Compound, Space group, Case, Method, Remark, Result, experimental value
ferroelectric orthorhombic hafnium oxide, -, "oxygen–titanium complex (O_i–Ti_Hf), ground-state configuration in each charge state", HSE06, not checked against measurements, "(2-/0) defect level above the top of the valence band 2.44 eV; d(ET − EV)/dp, 0/-2 level 5 meV/GPa; ∂(E_CBM − ε(0/-2))/∂P 4 meV/GPa", -
4H-SiC, P63mc, "Cr on Si's site, on the 2b site with 4 C neighbours at a mean 1.89 Å", DD-RSH-CAM, less sure for a partly filled d or f shell; a charge may not be stable; this method missed its lab check, (2-/1-) defect level above the top of the valence band 3.11 eV; (2-/1-) defect level below the bottom of the conduction band 0.23 eV, "SiC (4H, P63mc): defect level below the conduction band = 0.15 eV (for Cr, double acceptor, (-/2-) charge transition, hexagonal site, 51Cr implanted, DLTS), defect level below the conduction band = 0.18 eV (for Cr, double acceptor, (-/2-) charge transition, quasicubic site, 51Cr implanted, DLTS)"
beta-Si3N4, P63/m, "interstitial C, net spin 1 μB at charge +1 and 2 μB at charge 0, in a metastable form at charge +1", HSE06, -, (0/1+) defect level above the top of the valence band 1.09 eV; donor ionization energy (0/1+) 4.68 eV, -
free-standing 2H-MoS2 monolayer with P replacing one S atom and a neighbouring S atom missing from the same plane, -, -, r²SCAN+rVV10, such values missed their lab check, "(0/1+) defect level above the top of the valence band -0.24 eV; donor ionization energy (0/1+) 2.01 eV; Fermi-level position of the +1/0 charge-state transition, with the vacuum level as zero -6.40 eV; acceptor ionization energy (1-/0) 0.66 eV; (1-/0) defect level below the bottom of the conduction band 1.10 eV; Fermi-level position of the 0/-1 charge-state transition, with the vacuum level as zero -5.50 eV", -
rhombohedral indium gallium zinc oxide, R3m, bismuth substitutional on zinc (Bi_Zn), DD-RSH-CAM, "spin-orbit coupling matters here, and is left out; the host's gap may be too wide", (2+/3+) defect level above the top of the valence band 1.98 eV; (2+/3+) defect level below the bottom of the conduction band 2.48 eV; (1+/2+) defect level above the top of the valence band 2.26 eV; (1+/2+) defect level below the bottom of the conduction band 2.21 eV, -
wurtzite zinc oxide, P63mc, "palladium substitutional on zinc (Pd_Zn), total magnetic moment 2 μB for q = +2 and 3 μB for q = +1", HISS, this method missed its lab check, (1+/2+) defect level above the top of the valence band 0.30 eV; (1+/2+) defect level below the bottom of the conduction band 3.16 eV, -